DFT results

compound; space group; case; experiment; functional; remark; result
monoclinic Si4TaTi; P2_1/m; -; -; PBE; -; minimum nearest-neighbour distance 2.427 Å
zincblende aluminium phosphide; -; -; formation enthalpy -39.8 kcal/mol (298 K); PBE+D3(BJ); -; enthalpy of formation -0.58 eV atom⁻¹
monoclinic C6Hf5Ti(100); C2/m; 9.7 Å film; -; PBEsol; -; γ_surf 3.83 J/m2
rhombohedral Mg4O5Zn; R-3m; neutral vacancy on the Zn sublattice (V_Zn), 40-atom cell, from the pure elements; -; SevenNet-0 (machine-learned potential); -; E_f 4.42 eV
tetragonal CGeSi2; P-4m2; -; -; PBE; -; N(E) within ~0.4 eV of E_F 0.176 states/eV per atom
hexagonal NbS4W; P-6m2; Cl replacing S (Cl_S) (next to 3 Nb), 25% Cl; -; LDA; doubtful: the average over energy may be far from the value at the Fermi level itself, and can even change the other way; N(E) within ~0.4 eV of E_F 0.026 states/eV per atom
Li2TiO3; C2/c; (010) surface, 8.6 Å film; -; revPBE; doubtful: it includes the strain energy of another functional's geometry; γ_surf 1.78 J/m2
Zn2SnGeN4; Pc; -; -; PBEsol; -; volume 12.3 A^3/atom
MoS6W2; -; neutral vacancy on the S sublattice (V_S) (next to 2 Mo and 1 W) in a sheet, 27-atom cell; -; PBE; -; CBM depth below vacuum 4.63 eV
GeTe; P63/mmc; -; -; PBEsol; -; Fermi-surface average of v_F 6.694 10⁵ m/s
InN; F-43m; (110) surface, 10.6 Å film; -; PBEsol; -; γ_surf 1.46 J/m2
trigonal NbSSe; P-3m1; isolated sheet, 2 layers; -; PBE; -; N(E) within ~0.2 eV of E_F 0.869 states/eV per atom